Calculated properties

Formula, Space group, Case, Method, Density of states N(E) averaged over approximately EF ± 0.4 eV [states/eV per atom]
TiVSi4, Pm, -, r2SCAN+D3(BJ), 0.412
NbWGeSi3, Amm2, -, PBEsol, 0.281
W4Ge3Si5, Amm2, "neutral vacancy on the tungsten sublattice (VW) (next to 6 Ge and 4 Si), 24 atoms/cell", r2SCAN+rVV10, 0.199
Zr2CSn MAX phase, -, -, PBEsol, 0.358
hexagonal antiperovskite LiBa3N, -, "aluminum-for-lithium substitution (AlLi), sublattice concentration 1/6", PBEsol, 0.792
Ag5CuSn2, Pm, "gold-for-silver substitution (AuAg) (site 1 of 5), sublattice concentration 1/20", PBEsol, 0.270
NbWSe4, Pmma, -, vdW-DF2, 0.472
TiNbAlC, P-3m1, -, PBE, 0.341